Q: What does r2SCAN+rVV10 give for the reaction Ta-O + H2 → Ta-H + H-O of one molecule with one Ta-O bond in Ta₂O₅ (amorphous) (at the saddle point for breaking a typical 1.95 Å bond between the Ta under attack (6 O neighbors) and the leaving O (2 Ta neighbors, bond angle 145°)) (remark: a learned potential made the glass; other bonds change too; reducing the cations instead may be far more favourable; the attacked bond doesn't fully break; a higher saddle may lie on the way; the search may have missed a lower form)?
A: The Bader charge on the attacked Ta atom is 2.92 e, the AIM charge on the departing oxygen atom is -1.23 e, the Bader charge of the molecule's attacking hydrogen is -0.41 e and the atoms-in-molecules (AIM) net charge of the transferred hydrogen is 0.65 e.